Computed values

HSE predicts that a C-vacancy complex in Si (in its lowest form at each charge) has a relaxation volume in charge state -1 with the Fermi level at the valence band maximum of -32.6 Å³, a relaxation volume in charge state -1 with the Fermi level at the conduction band minimum of -29.8 Å³, a (dE_f/dε_∥)_min over orientations, (001) biaxial strain, tension positive, q = -1, EF = E_VBM of 199 meV/%, a max. slope of formation energy vs. (001) biaxial tensile strain across orientational variants of the defect, q = -1, EF = VBM of 354 meV/%, a dE_f/dε for uniaxial stress ∥ [110] (ε > 0 in tension, q = -1, EF = E_VBM, min. over orientations) of 24 meV/% and a max ∂E_form/∂ε for [110] uniaxial stress, tension positive, maximum taken over orientations, charge state q = -1, εF = VBM of 307 meV/%.
r²SCAN gives Ru on Si's site in RuSi (space group Pm-3m) a defect relaxation volume (216-site supercell) of 3.3 Å³, a shortest defect–Ru distance of 2.59 angstrom and a Bader net charge of the ruthenium atom forming the defect of -0.05 e.
DD-r²SCAN predicts that a missing Al atom adjacent to a substitutional Ge impurity at the Al site in AlN (in its lowest form at each charge) (remark: not checked against measurements) has a relaxation volume ΔV_rel of the 0 charge state of 3.8 Å³, a dE_f/dε for biaxial strain in the (001) plane, tension positive, q = 0 of -92 meV/%, a lowest slope of formation energy vs. tensile strain among defect orientations, uniaxial stress along [100], charge 0 of -54 meV/% and a strain derivative of the defect formation energy for uniaxial stress along [100] (tensile strain positive), charge state 0, maximum over defect orientations of -18 meV/%.
r²SCAN predicts that Ni on Al's site in Ni2Al3 (space group P-3m1) (the 1a Al site) has a defect relaxation volume (180-site supercell) of -2.9 Å³, a shortest defect–Ni distance of 2.43 angstrom and a Bader net charge of the nickel atom forming the defect of -0.23 e.
HSE predicts that a substitutional Ti impurity at the Ge site in rutile GeO2 (in its lowest form at each charge) (remark: not checked against measurements) has a relaxation volume ΔV_rel of the 0 charge state of 3.3 Å³, a dE_f/dε for biaxial strain in the (001) plane, tension positive, q = 0 of -54 meV/% and a slope of defect formation energy vs. axial tensile strain, uniaxial stress in the [100] direction, q = 0 of -15 meV/%.
r²SCAN gives the Rh interstitial in 4H-SiC (space group P63mc) (in its lowest form at each charge) (remark: not checked against measurements) a relaxation volume ΔV_rel of the 0 charge state of 18.5 Å³, a dE_f/dε for biaxial strain in the (001) plane, tension positive, q = 0 of -515 meV/%, a lowest slope of formation energy vs. tensile strain among defect orientations, uniaxial stress along [100], charge 0 of -227 meV/% and a strain derivative of the defect formation energy for uniaxial stress along [100] (tensile strain positive), charge state 0, maximum over defect orientations of -164 meV/%.
DD-r²SCAN gives a substitutional N impurity at the O site adjacent to a substitutional F impurity at the O site in alpha-Al2O3 (space group R-3c) (in its lowest form at each charge) (remark: the pair may not be bound; not checked against measurements) a relaxation volume in charge state +2 with the Fermi level at the valence band maximum of 5.8 Å³, a relaxation volume in charge state +2 with the Fermi level at the conduction band minimum of 21.9 Å³, a linear strain dependence of the formation energy under in-plane biaxial tension on (001), defect charge +2, Fermi level pinned at the valence band edge of -36 meV/%, a dE_f/dε for uniaxial stress ∥ [100] (ε > 0 in tension, q = +2, EF = E_VBM, min. over orientations) of -23 meV/% and a max ∂E_form/∂ε for [100] uniaxial stress, tension positive, maximum taken over orientations, charge state q = +2, εF = VBM of 6 meV/%.
r²SCAN gives Ge on Ga's site next to a vacancy of Ga in β-Ga2O3 (space group C2/m) (in its lowest form at each charge) (remark: not checked against measurements) a relaxation volume in charge state -2 with the Fermi level at the valence band maximum of 0.2 Å³, a relaxation volume in charge state -2 with the Fermi level at the conduction band minimum of -14.3 Å³, a linear strain dependence of the formation energy under in-plane biaxial tension on (001), defect charge -2, Fermi level pinned at the valence band edge of 96 meV/% and a dE_f/dε (uniaxial stress ∥ [100], tensile ε > 0, q = -2, EF = E_VBM) of -91 meV/%.
r²SCAN gives the Li interstitial in cuprite Cu2O (in the lowest form on its migration path) (remark: not checked against measurements) a relaxation volume in charge state +1 with the Fermi level at the valence band maximum of -8.6 Å³ and a relaxation volume in charge state +1 with the Fermi level at the conduction band minimum of -5.7 Å³.
r²SCAN gives the C interstitial in Ni3Al (space group Pm-3m) (most stable site, C next to 6 Ni) (remark: run without spin, though r2SCAN would give the crystal moments; rough, from a coarse k-mesh) a V_rel of 7.8 Å³.
r²SCAN gives Sc on Ru's site in B2 RuAl (space group Pm-3m) (remark: not checked against measurements) a V_rel of 8.9 Å³, a biaxial strain coefficient of the formation energy, (001) plane, tensile strain positive of -132 meV/% and a dE_f/dε (uniaxial stress ∥ [100], tensile ε > 0) of -45 meV/%.
GGA-PBEsol gives Rh on Sc's site in L12 Al3Sc (space group Pm-3m) (remark: not checked against measurements) a V_rel of -3.6 Å³, a (dE_f/dε_∥)_min over orientations, (001) biaxial strain, tension positive of 10 meV/%, a max. slope of formation energy vs. (001) in-plane biaxial tensile strain across orientational variants of the defect of 78 meV/%, a strain sensitivity of the defect formation energy under [100] uniaxial tensile stress, signed minimum over orientations of -24 meV/% and a rate of change of the formation energy with uniaxial-stress tensile strain along [100], highest value over orientations of 32 meV/%.
HSE predicts that Ti on Hf's site next to interstitial O in monoclinic HfO2 (space group P21/c) (in its lowest form at each charge) (remark: not checked against measurements) has a relaxation volume in charge state +1 with the Fermi level at the valence band maximum of 1.7 Å³ and a relaxation volume in charge state +1 with the Fermi level at the conduction band minimum of 1.7 Å³.
r²SCAN gives the O interstitial in YSi (space group Cmcm) a defect relaxation volume (192-site supercell) of 6.6 Å³, a shortest defect–Y distance of 2.23 angstrom and a Bader net charge of the oxygen atom forming the defect of -1.42 e.
r²SCAN predicts that substitutional Sc in Mo (remark: the same calculation in PBEsol missed its lab check) has a V_rel of 2.9 Å³, a biaxial strain coefficient of the formation energy, (110) plane, tensile strain positive of -55 meV/% and a dE_f/dε (uniaxial stress ∥ [100], tensile ε > 0) of -25 meV/%.
r²SCAN gives the C interstitial in IrSi (space group Pnma) (most stable site, C next to 3 Ir and 2 Si) (remark: rough, from a coarse k-mesh) a V_rel of 9.2 Å³.
HSE gives As on N's site in wurtzite GaN (space group P63mc) (in its lowest form at each charge) (remark: not checked against measurements) a relaxation volume ΔV_rel of the 0 charge state of 17.3 Å³, a dE_f/dε for biaxial strain in the (001) plane, tension positive, q = 0 of -317 meV/% and a slope of defect formation energy vs. axial tensile strain, uniaxial stress in the [100] direction, q = 0 of -108 meV/%.
HSE gives the H interstitial adjacent to a substitutional C impurity at the Si site in low quartz (SiO2) (in its lowest form at each charge) (remark: not checked against measurements) a relaxation volume in charge state -1 with the Fermi level at the valence band maximum of -2.8 Å³, a relaxation volume in charge state -1 with the Fermi level at the conduction band minimum of -19.6 Å³, a linear strain dependence of the formation energy under in-plane biaxial tension on (001), defect charge -1, Fermi level pinned at the valence band edge of 19 meV/%, a dE_f/dε for uniaxial stress ∥ [100] (ε > 0 in tension, q = -1, EF = E_VBM, min. over orientations) of -20 meV/% and a max ∂E_form/∂ε for [100] uniaxial stress, tension positive, maximum taken over orientations, charge state q = -1, εF = VBM of 46 meV/%.
DD-r²SCAN gives a substitutional Mn impurity at the Zn site in ZnO (in its lowest form at each charge) (remark: not checked against measurements) a relaxation volume ΔV_rel of the 0 charge state of 3.1 Å³, a dE_f/dε for biaxial strain in the (001) plane, tension positive, q = 0 of -33 meV/% and a slope of defect formation energy vs. axial tensile strain, uniaxial stress in the [100] direction, q = 0 of -9 meV/%.
r²SCAN gives Re on Si's site in β-Si3N4 (space group P63/m) (in its lowest form at each charge) (remark: not checked against measurements) a relaxation volume ΔV_rel of the 0 charge state of 8.0 Å³.
r²SCAN predicts that the B interstitial in TiSi2 (space group Cmcm) has a defect relaxation volume (216-site supercell) of 12.8 Å³, a shortest defect–Si distance of 1.93 angstrom and a Bader net charge of the boron atom forming the defect of -2.35 e.
GGA-PBEsol predicts that a substitutional In impurity at the Co site in B20 CoSi (space group P213) (remark: not checked against measurements) has a V_rel of 13.8 Å³, a biaxial strain coefficient of the formation energy, (001) plane, tensile strain positive of -253 meV/% and a dE_f/dε (uniaxial stress ∥ [100], tensile ε > 0) of -91 meV/%.
HSE gives Si on In's site next to a vacancy of O in bixbyite In2O3 (space group Ia-3) (in its lowest form at each charge) (remark: an unsure charge correction; not checked against measurements) a relaxation volume in charge state +3 with the Fermi level at the valence band maximum of -3.1 Å³ and a relaxation volume in charge state +3 with the Fermi level at the conduction band minimum of 14.8 Å³.
r²SCAN predicts that the Cl interstitial in NiAl (space group Pm-3m) (most stable site, Cl next to 2 Ni and 2 Al) (remark: rough, from a coarse k-mesh) has a V_rel of 25.8 Å³.